{"compound": "zinc-blende ZnSe", "space_group": "F-43m", "system": "interstitial Zn", "method": "r2SCAN with HSE06 band edges", "remark": "further charges may be stable", "luminescence band width at 300 K for capture of a hole by the defect with charge 0 [eV]": 0.29}